Calculated properties

- the gas-phase dissociative electron attachment e⁻ + IrF(NH2) → IrF + NH2⁻: r2SCAN-D4//ωB97X-D3(BJ) (remark: not checked against measurements; includes a large, rough spin-orbit shift; a ground state's spin is unsure) thermochemical threshold at 0 K 3.27 eV
- Pb-doped polar orthorhombic Hf$_{0.5}$Zr$_{0.5}$O$_2$ (Pca2₁) with Pb on 3.12% of cation sites and charge-compensating vacancies on 1.56% of O sites, zero external stress, single Zr$_{16}$Hf$_{15}$PbO$_{63}$ SQS cell, concerted ferroelectric switching by O migration across the cation layers via Pbcm: r2SCAN+rVV10 (remark: not checked against measurements) ΔE$_{sw}$ (switching barrier) 140.9 meV per formula unit, energy difference between the reversed and initial states at fixed dopant positions 1.1 meV per formula unit, half of the polarisation reversal 2P_s along the c-axis 65.4 μC cm⁻²
- dissociation of Mo(C$_6$H$_6$)$_2$* into Mo(C$_6$H$_6$)* and C$_6$H$_6$* on the Mo(110) surface precovered with C$_6$H$_6$ at 1.1 nm⁻², in-plane cell area 1.75 nm²: optB88-vdW//rev-vdW-DF2 (remark: the same calculation in rev-vdW-DF2 missed its lab check on clean surfaces' barriers; the barrier may be too high, as the path starts above the reactants' lowest state; a lower path, on which other bonds change too, may exist; the path may rise further; only an estimate, as no saddle converged) forward activation barrier from the adsorbed reactant 1.56 eV
- B-Nb$_2$O$_5$, Mo on the Nb site: G0W0@r2SCAN + r2SCAN relaxation energies (remark: less sure for a partly filled d or f shell; the host's gap is unsure; not converged with the cell's size; not checked against measurements) ε(+1/0) − E$_v$ 3.10 eV
- O (interstitial) at the CoSi$_2$(111)∥Ru(0001) coincidence interface (CoSi$_2$ termination: Si), one impurity atom per 0.86 nm², near-coincidence match of 7:13 surface cells, in-plane rotation 5.2°, misfit accommodated by straining the ruthenium 2% and 2%: r²SCAN (remark: not checked against measurements; an idealized interface, with no sites tried inside the Ru; the conductor would break within itself first) free-surface segregation energy from an interstitial site in bulk CoSi2 (negative if bound) (solute on the Ru fracture surface) -2.18 eV
- alpha-quartz SiO$_2$ (space group #154), Se on the O site, charge -1, spin 1/2, about C1 symmetry, nucleus: Se with 2 Si at 2.15 to 2.43 Å, part of the defect, 2.43 Å from the atom with the most spin: PBEsol on HSE06 geometries (remark: this charge is never the stable one; the isotropic part lacks core polarization; in a test radical the isotropic part was over 25% off the all-electron value) selenium-77 isotropic hfcc 218 MHz, uniaxial hyperfine parameter (A∥ − A$_{iso}$)/2 of selenium-77 113 MHz
- ferroelectric Pca2_1 Hf$_{0.5}$Zr$_{0.5}$O$_2$(001) film sandwiched between Ti-terminated TiN(111) electrodes under short-circuit conditions, 8 cation planes thick, ordered alloy, rock-salt TiN strained to fit the film, abrupt single-domain model, polarization counted from cubic fluorite, with Ti in place of all the outermost cations at its top interface, at the top electrode: r2SCAN+rVV10 (remark: this method missed its lab check; sensitive to spin; includes any change in the interface's bonding) change in the interfacial barrier E$_C$ − E$_F$ on ferroelectric switching (P away from minus toward the electrode) 0.65 eV, Φ$_n$(P away from electrode) − Φ$_n$(P toward electrode), scaled to a thick film 0.76 eV, λ$_{eff}$ of the electrode/film interface 0.061 Å
- a regular O atom near the interface of amorphous Al2O3 on ZnO(11-20), 0.8 Å into the amorphous Al2O3 from interface 2, total charge +1, reaction: O-H → H on another O, sought towards the channel's middle: HISS (remark: one path at one site in one model; not checked against measurements) E$_{TS}$ − E$_{IS}$ 1.36 eV
- reactant complex of the gas-phase oxidative addition Mo(CH2CHCH2)Cp(CO) + HCl → MoH(CH2CHCH2)CpCl(CO), total electron spin 0: ωB97X-D3(BJ) chlorine–hydrogen distance for the bond that the reaction cleaves 1.29 Å, Mayer bond order (MBO) of the Cl–H bond cleaved during the reaction 0.94, Mo-Cl internuclear distance for the bond formed in going from reactants to products 2.57 Å, MBO(Mo–Cl) for the bond formed during the reaction 0.41, Mo-H internuclear distance for the bond formed in going from reactants to products 3.18 Å, MBO(Mo–H) for the bond formed during the reaction 0.00
- a free-standing (111) film of 8 cation layers cut from polar orthorhombic (Pca21) HfO2, polar axis c, with 4 H2O taken up on each face per 45 Å² cell: one-shot HSE06 on r2SCAN+rVV10 orbitals and geometries (remark: not checked against measurements) energy of the uncleaved crystal above the bulk monoclinic phase (space group P21/c) 71.9 meV per cation
- gaseous (cyclopentadienyl)tris(dimethylamido)hafnium (HfCp(NMe2)3), Hf atom (bonded to 3 N and 5 C), single molecule in vacuum: RPBE ΔSCF on r2SCAN+rVV10 geometries (remark: its lab check passed, but lacked some of these elements; less sure for a transition metal in a compound) hafnium 4f7/2 core-electron binding energy shift (ΔCEBE) from Hf bonded to 4 Cl in gaseous HfCl$_4$ -3.68 eV
- one Ni atom on free-standing monolayer h-BN with a divacancy, at the transition state for passing through: r2SCAN+rVV10 structural deformation energy of the sheet 0.81 eV
- clean bixbyite In$_2$O$_3$(111), ligand transfer O* + Htfac → O-H* + tfac* (tfac = trifluoroacetylacetonate), which hands tfac to a top In atom (originally bonded to 5 O), surface area of 1.78 nm² per cell: RPBE//r2SCAN+rVV10 (remark: not checked against measurements) E$_{ads}$ of the reactant prior to reaction (more negative = stronger binding) 0.39 eV, reaction energy ΔE$_r$ from the isolated reactants to the product 0.19 eV, reaction energy (from the separated reactants to the product, in the surface's lowest form found) -0.10 eV
- gas-phase oxidative addition MoCp(CO)(NO) + SiH2Cl2 → Mo(SiH2Cl)CpCl(CO)(NO): transition-state theory with Eckart tunneling on PBE0-D3(BJ)//ωB97X-D3(BJ) (ωB97X-V for some structures) (remark: the same calculation in ωB97M-V missed its lab check on rates; overstated, as the saddle lies below the reactants; may be far slower at low pressure) log10 of the bimolecular rate constant in cm³/(molecule·s) at 100 °C (high-pressure limit) -9.6, log10 of the bimolecular rate constant in cm³/(molecule·s) at 200 °C (high-pressure limit) -9.6, log10 of the bimolecular rate constant in cm³/(molecule·s) at 300 °C (high-pressure limit) -10.1, log10 of the bimolecular rate constant in cm³/(molecule·s) at 400 °C (high-pressure limit) -10.8
- dissociative electron capture by gaseous OsOCl to give OsO + Cl⁻: CCSD(T)//ωB97X-D3(BJ) (remark: not checked against measurements; some of this molecule's thresholds have a large triples correction; a ground state's spin is unsure; lacks the spin-orbit correction) thermochemical threshold at 0 K 0.83 eV
- low-density a-InGaZnO$_4$ (ρ = 5.53 g/cm³), Zn atom (neighbours O at 1.90, 2.05, 2.24 and 2.30 Å; H at 1.66 Å; nearest metal In at 3.07 Å; 1.66 Å from the defect) at interstitial H (charge -1; as H on metal; nearest metals Zn at 1.7 Å, In at 1.9 Å, Zn at 3.0 Å, Ga at 3.3 Å and Ga at 3.5 Å): r2SCAN ΔSCF (remark: not checked against measurements; a learned potential made the glass; usually not the lowest form at this charge; without the cell's charged background, about 0.2 eV higher per unit of positive charge) XPS chemical shift ΔE$_b$ of the Zn 2p level relative to its mean in the defect-free film 0.06 eV
- F adatom on the Al-terminated (110) surface of γ-TiAl: optB88-vdW//rev-vdW-DF2 (remark: the same calculation in rev-vdW-DF2 missed its lab check) adsorption energy E$_{ads}$ (negative = bound) -5.37 eV, formation energy with HF(g) and H$_2$(g) as reference states -1.57 eV
- pristine Rh(111), W atom (bonded to 6 F, and to Rh of the surface) of intact adsorbed WF6, surface coverage 1.01 nm⁻²: r2SCAN ΔSCF on r2SCAN+rVV10 geometries (remark: not checked against measurements; less sure for a transition metal in a compound) ΔE$_B$(W 4f7/2) relative to W bound to 6 F in WF$_6$(g), with the adsorbate-free work function φ added to the Fermi-referenced E$_B$ -6.39 eV, W 4f7/2 binding-energy shift excluding final-state relaxation, with the pre-adsorption surface work function added (reference: W bonded to 6 F in gas-phase WF$_6$) -2.36 eV, W 4f7/2 binding-energy shift due to final-state effects, relative to tungsten bonded to 6 fluorine atoms in gaseous WF$_6$, after adding the work function of the surface without adsorbates -4.03 eV
- the gas-phase dissociation GeH2(GeH3) → GeH2 + GeH3: PBE0-D3(BJ)//ωB97X-D3(BJ) (remark: not checked against measurements) bond dissociation energy at 0 K 2.02 eV
- dissociative electron capture by gaseous SiFClI$_2$ to give SiClI$_2$ + F⁻: B2GP-PLYP-D3(BJ)//ωB97X-D3(BJ) (remark: not checked against measurements) thermochemical threshold at 0 K 2.85 eV
- iron-doped HfO$_2$, monoclinic P21/c polymorph, 12.5% cation-site substitution, 3.12% of O sites vacant as compensation, zero stress, one Hf$_{28}$Fe$_4$O$_{62}$ special quasirandom structure (SQS): r²SCAN (remark: not checked against measurements) mean optical dielectric constant 4.70
- carbon incorporated at one Si lattice site 1.4 Å beneath the NiSi$_2$(111) surface (Si-terminated), relaxed C position: off-site: RPBE on rescaled rev-vdW-DF2 geometries (remark: the same calculation in rev-vdW-DF2 missed its lab check on pure metals; metastable, as a structure with a displaced host atom lies lower) ΔE$_{sub}$ for C replacing Si, with μ(C) = E(CH$_4$, gas) − 2 E(H$_2$, gas) and μ(Si) = E(solid Si) per atom 4.93 eV
- a-Ga-Zn-O (cation ratio Ga:Zn = 1:2), Zn atom (bonded to 5 O; 3.98 Å from the defect) at an O vacancy holding one H (charge -1; as H on metal; the missing O was bonded to 2 Ga and 1 Zn; nearest metals Zn at 1.6 Å, Ga at 1.8 Å, Zn at 3.0 Å, Ga at 3.2 Å and Zn at 3.3 Å): HSE06 on r2SCAN geometries (remark: such values missed their lab check; a learned potential made the glass; metals trap two of the electrons, and in HSE06 such forms are almost never as stable as charge +1) zinc-67 quadrupolar coupling C_Q 16.5 MHz
- clean (001) face of TiSi$_2$ in the C54 structure, F atom (bonded to C; F-C 1.34 Å; one of 2 alike) of intact adsorbed hexafluoroacetylacetone (enol), surface coverage 0.64 nm⁻²: PBEsol ΔSCF on r2SCAN+rVV10 geometries (remark: not checked against measurements; the thin slab distorts; the surface is metastable, as it has a lower form) core-level F 1s binding-energy shift (relative to F bonded to C in gaseous Hhfac, 1.34 Å from its heavy neighbour, after adding the adsorbate-free surface's work function) -1.96 eV
- 5-layer WSe$_2$ with AbA CaC AcA CaC AbA stacking, bottom-up stacking notation, uppercase anions: optB86b-vdW (remark: not checked against measurements) average electrostatic potential at the atoms of layer 2 relative to those of layer 1 (layers numbered from the bottom) 57.6 mV, average electrostatic potential at the atoms of layer 3 relative to those of layer 2 (layers numbered from the bottom) 0.7 mV, average electrostatic potential at the atoms of layer 4 relative to those of layer 3 (layers numbered from the bottom) -0.7 mV, average electrostatic potential at the atoms of layer 5 relative to those of layer 4 (layers numbered from the bottom) -57.6 mV
- CeO$_2$ (space group #225), fluorite, sheared on the (001) plane in the [110] direction, all other stresses relaxed to zero: r²SCAN (remark: not checked against measurements; in r2SCAN an instability sets in before the peak) engineering shear strain γ$_m$ corresponding to the stress maximum 29.8 %
- the gas-phase reaction Hf(OtBu)4 → Hf(OH)(OtBu)3 + Me2C=CH2: r2SCAN-D4//PBE0-D3(BJ) (remark: not checked against measurements) single-step barrier height in enthalpy at 298 K 226.6 kJ/mol
- LaFCl + Cl⁺ + 2e⁻ channel in the electron ionization of gas-phase LaFCl$_2$: ωB97M-V//ωB97X-D3(BJ) (remark: not checked against measurements) thermochemical threshold at 0 K 18.40 eV
- one added water molecule (whole or as two hydroxyls) in amorphous Ga-Zn oxide (Ga:Zn = 2:1), charge 0, as two hydroxyls, with O bonded to Ga at 1.88 Å, Ga at 1.95 Å, and O bonded to Ga at 1.83 Å: r²SCAN (remark: a learned potential made the glass) wavenumber of the highest harmonic normal mode of the defect in a frozen host 3571 cm⁻¹, average Bader charge of those O atoms -1.31 e
- perovskite BaTiO$_3$ containing 1 Ba vacancy and 2 interstitial H per 8 formula units, lowest-energy configuration found, zero stress, space group P1, pseudocubic axes with a ≤ b ≤ c: r2SCAN+rVV10 (remark: not checked against measurements; includes local shifts around the defects) mean Ti polar displacement along the a axis 0.031 Å, average b-axis polar displacement of titanium atoms 0.115 Å, c component of the average Ti polar displacement 0.125 Å
- the gas-phase dissociation CrO2HEt⁺ (rearranged) → Cr(O)HEt⁺ (rearranged) + O: ωB97M-V//ωB97X-D3(BJ) (remark: not checked against measurements; unsure, as CCSD(T) disagrees; the double hybrid and the other functionals disagree) dissociation energy (T = 0 K) 4.28 eV
- LiNbO$_3$ (space group #161), LiNbO3-type structure, in hydrostatic tension: PBEsol σ$_{hyd}$ (tensile, mean linear strain 0.8%) 2.52 GPa, σ$_{hyd}$ (tensile, mean linear strain 2%) 5.58 GPa, σ$_{hyd}$ (tensile, mean linear strain 4%) 8.36 GPa